DFT results

rev-vdW-DF2//r2SCAN+rVV10 predicts that the reaction O-H* + HfCp2Me2 → O-Hf(C5H5)Me2* + CpH (HfCp2Me2 = bis(cyclopentadienyl)dimethylhafnium) at a full inhibitor layer of butanethiol (bound by BuSH + OH* → C4H9S* + H2O; 3.3 per nm²) on amorphous HfO2 with 6.7 OH per 100 Å² of surface (1.19 nm² of surface per supercell) (remark: not checked against measurements; a surface atom is drawn up, over an unknown barrier; an unconfirmed saddle; one patch of a glass that a learned potential made) has a ΔE_TS (vs. separated reactants) of 2.08 eV, an E_a from the adsorbed state of 2.69 eV and a ΔE_TS, inhibited minus uninhibited surface, each at its best site of 1.85 eV. optB88-vdW//r2SCAN+rVV10 gives the reaction O-H* + HfCp(NMe2)3 → O-Hf(C5H5)(NMe2)2* + HNMe2 (HfCp(NMe2)3 = (cyclopentadienyl)tris(dimethylamido)hafnium) at a full inhibitor layer of bis(dimethylamino)dimethylsilane (bound by SiMe2(NMe2)2 + H* → SiC4H12N* + C2H7N; 2.1 per nm²) on amorphous SiO2 with 4.1 OH per 100 Å² of surface (1.45 nm² of surface per supercell) (remark: not checked against measurements; an unconfirmed saddle; one patch of a glass that a learned potential made; the slab has a lower form) a ΔE_TS (vs. separated reactants) of -0.50 eV, an E_a from the adsorbed state of 0.62 eV and a ΔE_TS, inhibited minus uninhibited surface, each at its best site of 1.40 eV.